Computed values

1. Ir5Pt (100) (No. 65), 5.8 Å thick: HSE06 (remark: doubtful: it includes the strain energy of another functional's geometry) surface energy γ 3.1 J m-2
2. PtAuAg2 (R-3m): PET-OMat-S (machine-learned potential) elastic modulus C44 23.57 GPa, isotropic Poisson ratio (VRH) 0.378, v_L (polycrystal) 3.492 km/s, shear sound speed (polycrystalline) 1.545 km/s, Debye temperature from elastic wave velocities 201.7 K
3. CrMn2Si (No. 225): PBEsol length of lattice vector a 5.535 Å, D_calc 7.441 g/cm³, nearest-neighbor distance averaged over all atoms 2.397 Å, shortest interatomic distance d_min 2.397 Å
4. Rb2AgRhCl6, (10-10) film, about 12 Å thick (on the ordered crystal's own axes), with Cs for the outermost Rb: mBEEF electron affinity (EA) 3.2 eV